Calculated properties

MgCd₂SnS₄ in #156 was studied in DFT-PBEsol (remark: doubtful), where its directionally averaged hole effective mass (harmonic mean) equals 2.510 m_e.

Within DFT-PBE, TiBr₄ in #15 ((001) biaxial strain, ε = +2.4%) (remark: doubtful) is found to have a directionally averaged hole effective mass (harmonic mean) of 1.047 m_e.

Within GLLB-SC, Zn₃SSe₂ in #156 (+1% uniaxial deformation along [11̄00], cell otherwise fixed) is found to have a directionally averaged hole effective mass (harmonic mean) of 0.317 m_e.

Within DFT-PBE, HfSi₅C₆ in #146 (remark: doubtful) is found to have a directionally averaged hole effective mass (harmonic mean) of 1.128 m_e.